{"formula": "interstitial H in amorphous InGaZnO4 of low density (4.75 g/cm³)", "case": "168-atom sample no. 3", "xc": "DD-PBE0", "remark": "a learned potential made the glass; not checked against measurements", "transition level below conduction band (+1/-1, between each charge's most stable site, counting only the hydride at -1) [eV]": 0.02, "transition level below conduction band (+1/-1, between each charge's most stable site) [eV]": 0.13}